Calculated properties

LaPt2Ge2 in P21/c, r2SCAN structure, axes b < c < a
functional: r2SCAN + Boltzmann transport with a constant mean free path
remark: not checked against measurements
orbital MR (B ⊥ I, Bλ = 100 T nm, three-axis average): 4.2 %
orbital MR (B ⊥ I, Bλ = 1000 T nm, three-axis average): 92 %
longitudinal orbital MR (three-axis average, field × mean free path = 100 T nm): 2.2 %
longitudinal orbital MR (three-axis average, field × mean free path = 1000 T nm): 31 %

zinc-blende GaSb in F-43m, interstitial Si
functional: DD-RSH-CAM
remark: a lower state may be missing; a further charge may be stable; this method missed its lab check
maximum stable charge state: 2 e

β-Si<sub>3</sub>N<sub>4</sub>(0001), surface coverage 6.0 OH nm⁻² and 6.0 NH nm⁻², reaction O-H* + SiMe3(NMe2) → O-SiMe3* + HNMe2 (first ligand exchange), A = 1.50 nm² per surface cell
functional: ωB97M-V//r2SCAN+rVV10
remark: r2SCAN+rVV10 missed its lab check on barriers
E<sub>a</sub> from the adsorbed state: 0.44 eV
E<sub>TS</sub> relative to separated reactants: -0.44 eV
E<sub>a</sub>,rev (from adsorbed products): 1.34 eV
effective energy barrier including the desorption step (largest climb from any state to any later state): 0.79 eV

a-GaZnO (Ga:Zn = 5:1), 102 O atoms, pristine, quenched model 2
functional: DFT-r2SCAN
remark: not checked against measurements; a learned potential made the glass
rms deviation of per-atom initial-state O 1s shifts from their mean: 0.38 eV
min. O 1s ΔE<sub>B</sub> (initial state, vs. mean): -1.23 eV
largest upward shift of the O 1s core-level binding energy from its site-averaged value (initial-state model): 0.72 eV

Si(100)-(2×1), with one Cl on each dimer atom, etch step (*Si)SiCl3 + Cl(g) → *Si• + SiCl4(g) (Cl• breaking the last Si-Si back bond; once the site has reacted with 2 Cl2), 1.18 nm² cell
functional: HSE06-D3(BJ)//r2SCAN+rVV10 with a CCSD(T) cluster correction
remark: not checked against measurements; includes the strain of a crowded layer; without the halogen atom's spin-orbit coupling
ΔE<sub>ads</sub> before reaction (negative if bound): -0.14 eV

α-aluminum oxide, Ge–H defect pair (Ge<sub>Al</sub>–H<sub>i</sub>), charge -1, C3 symmetry, local vibrational mode: the 2nd highest of 2, a bend or wag of H across its bonds to Ge and Al, 2-fold degenerate
functional: DFT-r2SCAN
harmonic frequency shift on replacing the defect's hydrogen with deuterium: -311.9 cm-1
harmonic frequency ratio r = ω(H)/ω(D) for deuterium substitution of the defect's hydrogen: 1.352

amorphous InGaZnO4 of low density (4.75 g/cm³), O atom (neighbours Zn at 1.94 Å (which has 4 O), Zn at 1.95 Å (4 O), In at 2.03 Å (5 O); 2.83 Å from the defect) at an O vacancy holding one H (charge -1; as H on metal; the missing O was bonded to 1 In, 1 Ga and 1 Zn; nearest metals Zn at 1.6 Å, Ga at 2.0 Å, In at 2.5 Å, Ga at 3.2 Å and Zn at 3.7 Å)
functional: r2SCAN ΔSCF
remark: not checked against measurements; a learned potential made the glass; metals trap two of the electrons, and in HSE06 such forms are almost never as stable as charge +1; without the cell's charged background, about 0.2 eV higher per unit of positive charge
O 1s core-level binding energy shift relative to the O average in the defect-free film: -0.96 eV

(2×2) phase of fcc-site O on Ir(111) at 1/4 ML coverage, C atom (bonded to H and 2 C, and to Ir of the surface; C-C 1.42 to 1.51 Å, C-surface Ir 2.17 Å; one of 3 alike) of intact adsorbed benzene, adsorption density 0.98 nm⁻²
functional: PBEsol ΔSCF on r2SCAN+rVV10 geometries
remark: not checked against measurements; a bond of the surface opens
core-level C 1s binding-energy shift (relative to C bonded to H and 2 C in gaseous C6H6, after adding the adsorbate-free surface's work function): -0.66 eV

bare Ru(0001), reaction Hf(NEtMe)4 → Hf(NEtMe)3* + NEtMe* (Hf(NEtMe)4 = tetrakis(ethylmethylamido)hafnium) at a full inhibitor layer of acetylacetone (enol) (bound by Hacac → C5H7O2* + ½ H2; 2.5 per nm²), 1.57 nm² cell
functional: r2SCAN+rVV10
remark: the inhibitors move aside, over an unknown barrier
Hf–N distance between the reacting atoms in the transition state: 2.67 Å
N–Ru distance between the reacting atoms in the transition state: 2.26 Å

W interstitial in a-Ta<sub>36</sub>Si<sub>14</sub>N<sub>50</sub>, relaxed from the largest voids, site-averaged
functional: DFT-r2SCAN
remark: not checked against measurements; a learned potential made the glass; the glass settled further at some sites
heat of solution relative to bulk W: 1.33 eV

reaction Pt(MeCp)(CH2)(CH3)2* → Pt(MeCp)(CH3)2* + CH2* on Si-terminated PtSi(011) (axes b < a < c)
functional: rev-vdW-DF2
remark: this method puts whole depositions too far uphill
reaction energy with each species adsorbed separately: -0.17 eV

Pca2_1 Hf<sub>0.5</sub>Zr<sub>0.5</sub>O<sub>2</sub> (001) slab in vacuum (2 cation layers), polar axis c, Hf and Zr in alternate planes, 1×2 cell, with 1 × (O²⁻ added on the positive face and O²⁻ taken off on the negative face) per 53 Å² cell, faces named by its polarization as cut
functional: r2SCAN+rVV10
remark: not checked against measurements; the film left that phase as it relaxed, and what it became depends on the search
deviation of the cation interplanar spacing d_1,2 from its bulk value (planes indexed from the surface with positive polarization charge): -10.5 %

a-GaZnO (Ga:Zn = 1:2), Zn atom (neighbours O at 1.93, 2.00 and 2.01 Å; H at 1.65 Å; nearest metal Zn at 2.66 Å; 1.65 Å from the defect) at an O vacancy holding one H (charge -1; as H on metal; the missing O was bonded to 2 Ga and 1 Zn; nearest metals Ga at 1.6 Å, Ga at 1.7 Å, Zn at 2.1 Å, Zn at 2.6 Å and Zn at 3.5 Å)
functional: HSE06 on r2SCAN geometries
remark: such values missed their lab check; a learned potential made the glass; metals trap two of the electrons, and in HSE06 such forms are almost never as stable as charge +1
⁶⁷Zn quadrupole coupling C_Q (eQV_zz/h): 19.8 MHz
EFG tensor asymmetry: 0.59

CoSi in P213, off-center Cl on Co's site
functional: RPBE
remark: not checked against measurements
relative formation energy of Cl (most stable site = 0) under extreme Co-rich conditions, at which a native defect forms at no energy cost: 3.42 eV
relative formation energy of Cl (most stable site = 0) under extreme Si-rich conditions, at which a native defect forms at no energy cost: 0.00 eV
formation energy above that of the most favorable Cl site, for chemical potentials at the middle of their allowed range: 1.70 eV

unsupported (101) slab of rutile SnO<sub>2</sub> (space group P42/mnm) containing 6 cation layers, Cl substituted for O at 2 Cl per O, 1 O replaced per 27 Å² on each face
functional: r2SCAN on r2SCAN+rVV10 geometries
remark: not checked against measurements
surface energy σ (mean of both faces, relative to the crystal and free HCl and H2O at 0 K): 0.9 J/m^2
energy relative to the bulk rutile (P42/mnm) phase and free HCl and H2O at 0 K: 247.1 meV per cation
formation energy of the Cl-substituted slab from the clean slab and HCl with loss of H<sub>2</sub>O, per O replaced by 2 Cl (negative if favourable): -1.441 eV
size of the vacuum-level shift from one face to the other: 0.00 eV

interstitial fluorine at the (221)[1-10] Σ9 symmetric tilt grain boundary of CsCl-type NiAl, ground-state interstitial site, Γ = 1/0.74 atoms/nm²
functional: DFT-r2SCAN
remark: not checked against measurements
E<sub>seg</sub> relative to a bulk NiAl interstitial site (negative = bound): -2.27 eV

bare (100) face of TiN, RuO4 adsorbed on a full inhibitor layer of 3-hexyne (bound by hexyne → C6H9* + ½ H2; 2.8 per nm²), A = 1.78 nm² per cell
functional: r2SCAN+rVV10
remark: its electronic state is in doubt
minimum O(molecule)–Ti(surface) distance: 1.76 Å
z-position of the precursor Ru relative to the top heavy atom of the undisturbed layer: -1.5 Å
net Bader charge on the adsorbed molecule: -1.67 e

InCl<sub>3</sub> on hydroxylated wurtzite ZnO(0001) (5.6 bridging OH/nm²), undissociated, 0.92 molecules/nm²
functional: ωB97M-V//r2SCAN+rVV10
remark: not checked against measurements; the slab has an unscreened polarization field; counts from the monomer, though the vapour can be largely dimers; a bond of the surface opens
adsorption energy, defined as E(adsorbate/surface) − E(surface) − E(free adsorbate): -3.61 eV

a-InZnO (In:Zn = 5:1), O atom (bonded to 4 In; 3.19 Å from the defect) at interstitial H (charge -1; as a hydroxyl; nearest metals In at 2.5 Å, In at 2.6 Å, In at 2.6 Å, In at 2.7 Å and In at 3.0 Å)
functional: LAK on r2SCAN geometries
remark: such values missed their lab check; a learned potential made the glass; it may ionize in a larger cell; metals trap two of the electrons, and in HSE06 such forms are almost never as stable as charge +1; includes a lasting rearrangement of the glass
electric quadrupole coupling constant C_Q of the O-17 nucleus: 2.43 MHz

Σ51 (117)[1-10] symmetric tilt grain boundary in bcc W
functional: DFT-r2SCAN
remark: this method missed its lab check
γ<sub>GB</sub>: 2.703 J/m^2
excess volume per area, ΔV/A: 0.32 Å

vanadium mononitride in P-6m2, #187, Co replacing vanadium (Co<sub>V</sub>), Δμ<sub>i</sub> ≤ 0 and vacancy E<sub>f</sub> ≥ 0 as the only bounds on the rich limits, no limits from other compounds
functional: RPBE on r2SCAN geometries
remark: not checked against measurements
solution energy of Co under V-rich conditions, relative to bulk Co: 3.30 eV
solution energy of Co under N-rich conditions, relative to bulk Co: 1.36 eV

gas-phase dissociation HfCl2(OiPr) → HfCl2 + OiPr
functional: B2GP-PLYP-D3(BJ)//ωB97X-D3(BJ)
remark: not checked against measurements; spin-contaminated
ΔE<sub>diss</sub>(0 K): 5.49 eV

silicon-doped, cation-deficient AlN, hexagonal BN-like polymorph with planarity enforced, 18.8% dopant and 6.25% compensating vacancies on cation sites, stress-free, Al<sub>36</sub>Si<sub>9</sub>N<sub>48</sub> SQS supercell, one configuration
functional: DFT (LDA)
remark: the same calculation in HSE06 missed its lab check
calculated band gap E<sub>g</sub> (counting any defect levels): 3.0 eV

an isolated pair of neutral K and Ti atoms, lowest electronic state found, classical scattering by the repulsive part of the potential, by centre-of-mass energy
functional: scalar-relativistic LDA
remark: not checked against measurements
diffusion cross-section Q⁽¹⁾ at E = 100 eV: 3.38 Å²
diffusion cross-section Q⁽¹⁾ at E = 300 eV: 1.93 Å²
diffusion cross-section Q⁽¹⁾ at E = 1000 eV: 0.950 Å²
diffusion cross-section Q⁽¹⁾ at E = 3000 eV: 0.432 Å²

gaseous SnMe2(NH2)2, name: diamidodimethyltin
functional: binary-encounter-Bethe (BEB) theory on Hartree-Fock orbitals with an ωB97M-V threshold
remark: not checked against measurements
total electron-impact ionization cross section at 10 eV: 0.189 Å²
total electron-impact ionization cross section at 12 eV: 0.708 Å²
total electron-impact ionization cross section at 15 eV: 2.10 Å²
total electron-impact ionization cross section at 20 eV: 5.47 Å²
total electron-impact ionization cross section at 30 eV: 10.2 Å²
total electron-impact ionization cross section at 50 eV: 14.1 Å²

gaseous MoO2F, name: fluorodioxomolybdenum
functional: binary-encounter-Bethe (BEB) theory on Hartree-Fock orbitals with an ωB97M-V threshold
remark: not checked against measurements; Hartree-Fock's electronic state may differ from DFT's
total electron-impact ionization cross section at 70 eV: 6.75 Å²
total electron-impact ionization cross section at 100 eV: 7.10 Å²
total electron-impact ionization cross section at 200 eV: 6.35 Å²
total electron-impact ionization cross section at 500 eV: 4.10 Å²
total electron-impact ionization cross section at 1000 eV: 2.59 Å²

4H-silicon carbide, P–vacancy defect pair (P<sub>C</sub>–V<sub>C</sub>), 4H polytype, charge 0, spin 1/2, on the hexagonal site of C and the quasi-cubic site of C, about Cs symmetry, nucleus: Si with 4 C at 1.88 to 1.89 Å, 3.11 Å from the atom with the most spin, mean of 2 alike
functional: DFT-HSE06
remark: this charge is never the stable one; the isotropic part lacks core polarization
Fermi-contact hyperfine coupling a for silicon-29: -9.71 MHz
anisotropic ²⁹Si hyperfine constant b (A∥ = a + 2b): -0.75 MHz

aqueous cleavage of the In-O bond of In(OH)2(H2O)-OIn(OH)2(H2O) (a cluster model of In2O3) by oxalic acid, 3 additional explicit waters, etchant concentration 1 mol/L, via initial coordination of the entering group to the metal
functional: LC-ωPBE-D3(BJ)/SMD//B3LYP-D4
remark: this method missed its lab check; the change with temperature is unreliable; rough, as its top isn't a saddle; the metal has fewer neighbors than in many solids, so may react far more easily than its film; the metal may hold too few waters; ωB97M-V's barriers on metals are below measured ones; forms with a further bridge, which can be much lower, were left out
per-bond log10 TST rate (rate in s⁻¹) for 1 M etchant at T = 80 °C: 4.6

a-HfO<sub>2</sub> with an OH site density of 6.7 sites/nm², reaction [C2H5O]* + MoCl5 → Cl* + [C2H5O]MoCl4 at a full inhibitor layer of ethanol (bound by EtOH + OH* → C2H5O* + H2O; 5.9 per nm²), less one molecule per cell,, A = 1.19 nm² per cell
functional: r2SCAN+rVV10
remark: not checked against measurements; a structure isn't fully relaxed; from a constrained structure, not a true saddle; one patch of a glass that a learned potential made; the top may be a constrained point on the way into the layer
E<sub>TS</sub> relative to the separated reactants: -0.20 eV

LiIr in P-6m2
functional: RPBE
remark: not checked against measurements
Fermi surface area (both spin channels included): 37.3 Å⁻²
v<sub>F</sub> (Fermi-surface average): 7.87 ×10⁵ m/s
electronic density of states at the Fermi energy, N(E<sub>F</sub>): 0.635 states/(eV atom)

magnesium–argon neutral-atom pair in isolation, collision: head-on, energy: CM frame, electronic state: lowest found
functional: scalar-relativistic PBE0
remark: not checked against measurements
minimum interatomic separation R<sub>min</sub> in a collision at 1000 eV: 0.4091 Å
minimum interatomic separation R<sub>min</sub> in a collision at 3000 eV: 0.2467 Å

rubidium–mercury neutral-atom pair in isolation, lowest potential curve found, separated-atom asymptote set to zero
functional: scalar-relativistic CCSD(T)
remark: not checked against measurements
interaction energy ΔE<sub>int</sub> at 0.5 Å: 3485.1 eV
interaction energy ΔE<sub>int</sub> at 0.6 Å: 1883.4 eV
interaction energy ΔE<sub>int</sub> at 0.7 Å: 1103.8 eV
interaction energy ΔE<sub>int</sub> at 0.8 Å: 672.1 eV
interaction energy ΔE<sub>int</sub> at 0.9 Å: 415.1 eV
interaction energy ΔE<sub>int</sub> at 1 Å: 261.2 eV